Calculated properties

[r2SCAN+rVV10] NaCl-type CaSe: polycrystalline shear modulus G = 37.3 GPa, isotropic Young's modulus = 90.9 GPa, polycrystalline Poisson's ratio ν = 0.219, c11 = 123 GPa, c12 = 19.2 GPa, c13 = 19.2 GPa